According to DFT-r2SCAN, GdNi2B2 [C2/c] has a bulk elastic modulus of 170 GPa.